TaIr in Pmma, Pt atom occupying a Ta lattice site (site 2 of 2), site fraction 1/12; r2SCAN+SOC; density of states within about 0.4 eV of the Fermi level 0.675 states/eV per atom